Computed values

Li2ZnGa intermetallic (space group F-43m) was studied in anisotropic Eliashberg theory in PBEsol, where its Tc (aniso. Eliashberg) equals 0.1 K.
Within anisotropic Eliashberg theory in PBEsol, Y2TcH6 (yttrium technetium hydride) (space group Fm-3m) is found to have a Tc (aniso. Eliashberg) of 19.9 K.
Within anisotropic Eliashberg theory in PBEsol, CuSb3 (copper antimonide) (space group R-3m) is found to have a Tc (aniso. Eliashberg) of 4.0 K.
AcAuHg (space group P-6m2) was studied in anisotropic Eliashberg theory in PBEsol, where its Tc (aniso. Eliashberg) equals 0.3 K.
ZrTaC2 (zirconium tantalum carbide) (space group R-3m) was studied in anisotropic Eliashberg theory in PBEsol, where its Tc (aniso. Eliashberg) equals 2.7 K.
Within anisotropic Eliashberg theory in PBEsol, HfTiGaC (space group P-3m1) is found to have a Tc (aniso. Eliashberg) of 0.0 K.
Within anisotropic Eliashberg theory in PBEsol, LuIn2 intermetallic (space group P6/mmm) is found to have a Tc (aniso. Eliashberg) of 0.4 K.
Within anisotropic Eliashberg theory in PBEsol, ThSi2-type barium digermanide (space group I41/amd) is found to have a Tc (aniso. Eliashberg) of 4.5 K.
Ti4Mo3Zn intermetallic (space group P4mm) was studied in anisotropic Eliashberg theory in PBEsol, where its Tc (aniso. Eliashberg) equals 8.5 K.
La2CCl (space group R-3m) was studied in anisotropic Eliashberg theory in PBEsol, where its Tc (aniso. Eliashberg) equals 0.3 K.
LaRhIn5 intermetallic (space group P4/mmm) was studied in anisotropic Eliashberg theory in PBEsol, where its Tc (aniso. Eliashberg) equals 0.0 K.
Within anisotropic Eliashberg theory in PBEsol, LaIr3Ga2 (space group P6/mmm) is found to have a Tc (aniso. Eliashberg) of 10.5 K.
LiTc2Rh3 intermetallic (space group P-6m2) was studied in anisotropic Eliashberg theory in PBEsol, where its Tc (aniso. Eliashberg) equals 4.2 K.